Calculated properties

| Crystal | Space group | System | Functional | Result |
|---|---|---|---|---|
| Cu2 Mn1 Ni1 Te4 | P-42m | - | r²SCAN | density 6.352 g/cm³; mean distance to the nearest neighbour 2.542 Å; lattice constant a 5.841 Å; lattice constant c 5.755 Å; mean distance from the Ni site to its 4 nearest neighbours 2.505 Å |
| Ni3 Sn1 Zn2 | P-3m1 | - | GGA-PBEsol | density 9.241 g/cm³; mean distance to the nearest neighbour 2.478 Å; lattice constant a 4.147 Å; lattice constant c 5.133 Å; mean distance from the Ni site to its first shell of neighbours 2.685 Å |
| Bi2 O6 Zn1 | C2 | - | GGA-PBEsol | density 8.341 g/cm³; mean distance to the nearest neighbour 2.006 Å; lattice constant a 10.96 Å; lattice constant b 4.003 Å; lattice constant c 5.746 Å; β of the conventional cell 113.8 ° |
| PrScOS2 | P4/nmm | - | GGA-PBEsol | density 4.846 g/cm³; mean distance to the nearest neighbour 2.401 Å; lattice constant a 3.753 Å; lattice constant c 12.95 Å; mean distance from the Pr site to its 4 nearest neighbours 2.275 Å |
| Ge2 Hf1 Ni2 | I4/mmm | - | r²SCAN | density 10.17 g/cm³; mean distance to the nearest neighbour 2.428 Å; lattice constant a 3.807 Å; lattice constant c 9.937 Å; mean distance from the Ni site to its 4 nearest neighbours 2.299 Å |
| ordered Ni₃Sn₀.₂₅Si₀.₇₅ | P4/mmm | - | r²SCAN | density 8.612 g/cm³; mean distance to the nearest neighbour 2.443 Å; lattice constant a 3.532 Å; lattice constant c 14.02 Å; mean distance from the Sn site to its 12 nearest neighbours 2.586 Å |
| Br1 I2 Na3 | Cc | P1 chemical order, 56% hetero-pairs | GGA-PBEsol | density 2.756 g/cm³; mean distance to the nearest neighbour 2.901 Å; lattice constant a 8.388 Å; lattice constant b 14.64 Å; lattice constant c 8.345 Å; β of the conventional cell 108.7 ° |
| PbSiGe2 | Amm2 | - | r²SCAN | density 6.056 g/cm³; mean distance to the nearest neighbour 2.491 Å; lattice constant a 4.150 Å; lattice constant b 8.402 Å; lattice constant c 11.97 Å; mean distance from the Pb site to its 4 nearest neighbours 2.697 Å |
| Au3 In4 Ni5 | P3m1 | - | r²SCAN | density 11.86 g/cm³; mean distance to the nearest neighbour 2.624 Å; lattice constant a 4.387 Å; lattice constant c 11.29 Å; mean distance from the Au site to its 14 nearest neighbours 2.968 Å |
| As1 Li2 P1 Sr1 | I4mm | - | r²SCAN | density 3.539 g/cm³; mean distance to the nearest neighbour 2.641 Å; lattice constant a 4.289 Å; lattice constant c 10.58 Å; mean distance from the Sr site to its 16 nearest neighbours 3.334 Å |
| Sc3IrRhPb | I4/mmm | I4/mmm order with 80% unlike pairs | r²SCAN | density 9.079 g/cm³; mean distance to the nearest neighbour 2.838 Å; lattice constant a 4.505 Å; lattice constant c 22.97 Å |
| Co2 Fe2 Ga1 | R-3m | - | GGA-PBEsol | density 8.900 g/cm³; mean distance to the nearest neighbour 2.414 Å; lattice constant a 3.957 Å; lattice constant c 12.35 Å; mean distance from the Ga site to its 14 nearest neighbours 2.600 Å |
| As3S3O2 | I4/mmm | - | r2SCAN+D3(BJ) | density 4.611 g/cm³; mean distance to the nearest neighbour 2.186 Å; lattice constant a 3.577 Å; lattice constant c 39.75 Å; mean distance from the As site to its first shell of neighbours 2.260 Å |
| Al6 Co2 Ni1 Rh3 | Pm | - | r²SCAN | density 7.237 g/cm³; mean distance to the nearest neighbour 2.490 Å; lattice constant a 6.567 Å; lattice constant b 2.910 Å; lattice constant c 8.258 Å; β of the conventional cell 109.8 ° |
| Br1 I1 Zn1 | P6₃mc | at p = 4 GPa | rev-vdW-DF2 | density 5.920 g/cm³; mean distance to the nearest neighbour 2.679 Å; mean distance from the Zn site to its 6 nearest neighbours 2.697 Å |
| Cu2SnSiH12 | P-1 | - | r²SCAN | density 3.164 g/cm³; mean distance to the nearest neighbour 1.623 Å; lattice constant a 4.688 Å; lattice constant b 4.727 Å; lattice constant c 6.775 Å; mean distance from the H site to its first shell of neighbours 1.691 Å |